DFT results

TaSiAs in P4/nmm, Nb<sub>Ta</sub>, 1/8 substitution
functional: TPSS
near-Fermi-level density of states (DOS, window half-width ≈ 0.4 eV): 0.247 states/eV per atom

TiHfSi<sub>4</sub> in Amm2, Si<sub>Ti</sub><sup>×</sup>, simulation box of 30 atoms
functional: DFT-PBE
near-Fermi-level density of states (DOS, window half-width ≈ 0.4 eV): 0.267 states/eV per atom

Nb<sub>3</sub>Ta<sub>2</sub>ZrN<sub>6</sub> in Cm, Zr<sub>Ta</sub><sup>×</sup> (site 1 of 2), simulation box of 36 atoms
functional: DFT-r2SCAN
near-Fermi-level density of states (DOS, window half-width ≈ 0.4 eV): 0.286 states/eV per atom

Sn<sub>2</sub>Cu<sub>2</sub>AgNi<sub>3</sub> in Cmmm
functional: DFT-PBE
near-Fermi-level density of states (DOS, window half-width ≈ 0.4 eV): 0.529 states/eV per atom

BiY<sub>2</sub>O<sub>2</sub> in I4/mmm, S<sub>O</sub>, 10% S doping
functional: r2SCAN+SOC
near-Fermi-level density of states (DOS, window half-width ≈ 0.4 eV): 0.145 states/eV per atom

Hf3ZrTi2N6 in P2/m, neutral Zr-on-Hf antisite (site 1 of 2), 24-atom cell
functional: DFT (LDA)
near-Fermi-level density of states (DOS, window half-width ≈ 0.4 eV): 0.360 states/eV per atom

NbMo<sub>3</sub>S<sub>4</sub>Se<sub>4</sub> in P3m1, I<sub>Se</sub> (site 1 of 4), 1/12 substitution
functional: PBE+D3(BJ)
near-Fermi-level density of states (DOS, window half-width ≈ 0.4 eV): 0.272 states/eV per atom

Cu<sub>5</sub>CoS<sub>8</sub> in R-3m
functional: TPSS
near-Fermi-level density of states (DOS, window half-width ≈ 0.4 eV): 0.735 states/eV per atom

Ru2Pt in Immm, neutral Pt vacancy, 27-atom cell
functional: DFT-PBE
near-Fermi-level density of states (DOS, window half-width ≈ 0.4 eV): 0.948 states/eV per atom

AlCrNbC in P6<sub>3</sub>mc
functional: DFT (LDA)
near-Fermi-level density of states (DOS, window half-width ≈ 0.4 eV): 0.583 states/eV per atom

PdPtGeSi in P2<sub>1</sub>/m, Ga<sub>Ge</sub>, 1/8 substitution
functional: r2SCAN+rVV10
near-Fermi-level density of states (DOS, window half-width ≈ 0.4 eV): 0.243 states/eV per atom

Al<sub>18</sub>Ta<sub>4</sub>WTi in Cmmm, v<sub>Al</sub><sup>×</sup> (next to 8 Al, 2 Ta, 1 Ti and 1 W), simulation box of 48 atoms
functional: DFT-r2SCAN
near-Fermi-level density of states (DOS, window half-width ≈ 0.4 eV): 0.255 states/eV per atom

CdPbTe<sub>2</sub> in R-3m, Pb<sub>i</sub><sup>×</sup>, simulation box of 28 atoms
functional: DFT (LDA)
remark: doubtful
near-Fermi-level density of states (DOS, window half-width ≈ 0.4 eV): 0.233 states/eV per atom

TiVSi2 in Pmmm, W substituting for V, 25% W
functional: DFT-r2SCAN
near-Fermi-level density of states (DOS, window half-width ≈ 0.4 eV): 0.594 states/eV per atom

tetragonal titanium dihydride, O<sub>H</sub>, 25% O doping
functional: DFT-r2SCAN
near-Fermi-level density of states (DOS, window half-width ≈ 0.4 eV): 0.368 states/eV per atom

Mo<sub>3</sub>WN<sub>2</sub> in Pmm2
functional: DFT (LDA)
near-Fermi-level density of states (DOS, window half-width ≈ 0.4 eV): 0.611 states/eV per atom

HfNbCN in R3m
functional: SCAN
near-Fermi-level density of states (DOS, window half-width ≈ 0.4 eV): 0.302 states/eV per atom

TiHfC<sub>2</sub> in R-3m, O<sub>i</sub><sup>×</sup>, simulation box of 28 atoms
functional: DFT-PBEsol
near-Fermi-level density of states (DOS, window half-width ≈ 0.4 eV): 0.178 states/eV per atom

L1₁-ordered CuPt
functional: DFT-PBEsol
near-Fermi-level density of states (DOS, window half-width ≈ 0.4 eV): 0.528 states/eV per atom

VHf<sub>2</sub>N<sub>3</sub> in P-3m1
functional: DFT-PBEsol
near-Fermi-level density of states (DOS, window half-width ≈ 0.4 eV): 0.498 states/eV per atom

TaW2N3 in P-6m2, neutral H interstitial, 24-atom cell
functional: DFT-PBEsol
near-Fermi-level density of states (DOS, window half-width ≈ 0.4 eV): 0.453 states/eV per atom

C16 Zr2Ni in I4/mcm
functional: DFT-PBE
near-Fermi-level density of states (DOS, window half-width ≈ 0.4 eV): 1.178 states/eV per atom

VWS4 in P-6m2, No. 187, neutral copper at an interstitial site (Cu_{i}), 24-atom cell
functional: PBE+D3(BJ)
remark: doubtful
near-Fermi-level density of states (DOS, window half-width ≈ 0.4 eV): 0.307 states/eV per atom

AlIn<sub>3</sub>N<sub>2</sub>P<sub>2</sub> in Cmm2
functional: DFT-PBEsol
remark: doubtful
near-Fermi-level density of states (DOS, window half-width ≈ 0.4 eV): 0.082 states/eV per atom